Boltzmann equation in r2SCAN+U predicts that Tl2Mo4O13 in R3 (temperature: 300) has an average κ$_{lat}$ (r2SCAN+U, 300 K) of 0.68 W/(m·K), a minimum over directions of the lattice thermal conductivity κ$_{l}$ at 300 K from Boltzmann transport using r2SCAN with a Hubbard U correction of 0.34 W/(m·K), a lattice thermal conductivity anisotropy κ$_{max}$/κ$_{min}$ at 300 K (r2SCAN+U, BTE) of 2.53, a mean relative phonon linewidth at 300 K (BTE, r2SCAN+U) of 4.40 % and a relative contribution of phonon coherences to the lattice thermal conductivity at 300 K (BTE, r2SCAN+U) of 50.00 %. Boltzmann equation in r2SCAN+U gives MnIn$_{2}$O$_{4}$ in Fd$\bar{3}$m (temperature: 300, grain: 50) a mean relative phonon linewidth at 300 K (BTE, r2SCAN+U) of 1.41 % and a relative contribution of phonon coherences to the lattice thermal conductivity at 300 K (BTE, r2SCAN+U) of 2.00 %. DFT-r2SCAN gives the Cu$_{3}$Ge$_{2}$Sb (10$\bar{1}$2) surface in P6$_{3}$/mmc an electron work function of 4.61 eV. DFT-HSE06 gives pseudobrookite Ga$_{2}$TiO$_{5}$ a theoretical E$_{g}$^dir of 4.78 eV, a theoretical band-gap energy (incl. SOC) of 4.68 eV, a theoretical density of 5.02 g/cm3 and an energy relative to competing phases of 40 meV per atom. r2SCAN+rVV10 predicts that the (100) surface of AgGaSi2P4 in I-4 has a surface energy γ of 1.19 J m⁻². AMSET (on r2SCAN's bands) predicts that rock-salt BaSe in Fm-3m (wavelength: 355, thickness: 2000, diameter: 80, bias: 5, gap: HSE06, bands: semilocal) has an electron mobility (μ$_{e}$) in the PD of 22.1 cm2/V·s and a μ$_{h}$ (photodiode) of 9.5 cm2/V·s. DFT-HSE06 gives LiCu$_{2}$TaS$_{4}$ in P$\bar{4}$2m (temperature: 300) a phonon thermal conductivity in the direction of highest conductivity at 300 K from HSE06 Boltzmann transport calculations of 5.46 W/(m·K), an orientation-averaged phonon thermal conductivity at 300 K excluding phonon-isotope scattering (BTE with the HSE06 hybrid functional) of 4.30 W/(m·K), a proportion of heat-carrying phonon scattering due to 4-phonon interactions at 300 K (Peierls-Boltzmann equation, HSE06 hybrid functional) of 11.9 %, a mean free path above which phonons carry half of the heat at 300 K (Boltzmann transport, HSE06) of 97.0 nm, a lattice thermal conductivity along the a axis at 300 K from the Boltzmann transport equation with HSE06 of 5.46 W/(m·K) and a phononic thermal conductivity κ$_{ph}$ parallel to the crystallographic b axis at 300 K from the BTE at the HSE06 level of 5.46 W/(m·K). DFT-r2SCAN predicts that the LiFeSi$_{2}$ (331) surface in Fm$\bar{3}$m (spin-restricted) has a surface energy γ of 0.93 J m⁻². DFT-PBEsol predicts that WNiB in Pnma has a theoretical density of 13.82 g/cm3, an energy relative to competing phases of 12 meV per atom and a DOS at the Fermi level of 0.57 per eV per atom. strained cells' stresses (r2SCAN+rVV10) predicts that BaCu$_{2}$SnTe$_{4}$ in Ama2 (temperature: 300, bands: hse06, carriers: holes, doping: 19) has a longitudinal elastic stiffness given to AMSET of 59 GPa. DFT-r2SCAN predicts that CaGaN in P4/nmm (spin-orbit: if heavy) has a phonon contribution to the resistivity at T = 300 K along the best-conducting axis of 9.92 μΩ cm, a resistivity anisotropy ρ$_{max}$/ρ$_{min}$ of 8.91, a phonon-limited resistivity at 77 K from the Ziman formula (r2SCAN, including any spin-orbit correction) of 2.31 μΩ cm, a r2SCAN phonon-limited temperature coefficient of resistivity α at 300 K with any correction for spin-orbit coupling of 0.376 % per K, a τ$_{Drude}$ (300 K, r2SCAN, SOC-corrected where applicable) of 19.5 fs and a plasma frequency (r2SCAN, with any SOC correction) of 4.22 eV. DFT-r2SCAN predicts that LaBiAl$_{2}$S$_{6}$ in Pmn2$_{1}$ has a theoretical density of 4.35 g/cm3, an energy relative to competing phases of 78 meV per atom and a cohesive energy of 4.42 eV per atom.